Computed values

Task: estimate the PBEsol result for a neutral Sn vacancy (site 1 of 2) in Fe3Sn4 (C2/m) (28-atom cell).
Answer: electronic density of states near the Fermi level (within about 0.4 eV) 0.794 states/eV per atom, electron spin polarization in an energy window around EF 1.43 %, cell spin magnetic moment 0.230 Bohr magnetons and largest on-site spin moment 2.251 Bohr magnetons

Task: estimate the optPBE-vdW result for the point defect Mo_Sn in L12 Pt3Sn (Pm-3m) (1 out of 8).
Answer: substitution energy E_sub 1.12 eV

Q: What does LDA give for a (010)-oriented surface of PdCu5Zn6 (Cmmm) (17.2 Å thick film)?
A: The electronic density of states near the Fermi level (within about 0.2 eV) is 0.319 states/eV per atom.

Q: What does r2SCAN give for a two-dimensional crystal of PdTaF6 (C2/m) (2 monolayers)?
A: The electronic density of states near the Fermi level (within about 0.2 eV) is 0.584 states/eV per atom.

Q: What does HSE06 give for Ba3RuO5 (Immm)?
A: The net magnetization is 0.04 μB per atom.

Q: What does LDA give for a (110)-oriented surface of CaMgYZn (P4mm) (10.1 Å thick film)?
A: The work function is 3.30 eV.

Task: estimate the r2SCAN result for a (100)-oriented surface of CaIr2In7 (I4/mmm) (9.1 Å thick film).
Answer: surface energy 0.88 J/m2

Task: estimate the HSE06 result for the neutral point defect Co_Ta (16-fold site) in TaCo (P63/mmc) (supercell size: 36 atoms).
Answer: electronic density of states near the Fermi level (within about 0.4 eV) 0.757 states/eV per atom

Q: What does r²SCAN+rVV10 give for the neutral point defect v_Bi in LiBaBi (P4/nmm) (24-atom supercell, referenced to the pure elements)?
A: The E_form is 3.83 eV.

Task: estimate the PBEsol result for the point defect Zr_La in La6Ga2NO (I4/mmm) (1 out of 18).
Answer: electronic density of states near the Fermi level (within about 0.4 eV) 0.657 states/eV per atom

Task: estimate the r2SCAN result for Sn substituting for V in NiVO4 (Imma) (1 in 6).
Answer: cell spin magnetic moment 5 Bohr magnetons and largest on-site spin moment 0.890 Bohr magnetons

Q: What does r2SCAN give for the neutral point defect v_Ti (site 2 of 3) in Ti3Ta2Al2C3 (R3m) (40-atom supercell, referenced to the pure elements)?
A: The E_form is 4.95 eV.